DFT results

Within r2SCAN+rVV10, non-crystalline Si₀.₅₄P₀.₃Ti₀.₁₆O₂.₁₅ (remark: a learned potential made the glass) is found to have a density d of 2.48 g/cm³.
amorphous Mg44Al34B14Si8 oxide was studied in r2SCAN+rVV10 (remark: a learned potential made the glass), where its density d equals 2.90 g/cm³.